First-principles data

DFT (PBEsol) predicts that LiLaVAs2 [Pmmm] (+1.2% biaxial strain in the (100) plane) has a magnetic moment of 0.42 μB per atom.